Calculated properties

RPBE on rescaled rev-vdW-DF2 geometries run on subsurface H interstitial in TiN(100), 1.4 H/nm², most stable site at a depth of 2.15–4.3 Å (remark: the same calculation in rev-vdW-DF2 missed its lab check on pure metals; reference state: run without spin, though it may be magnetic) finished: energy with respect to surface-adsorbed H = 2.03 eV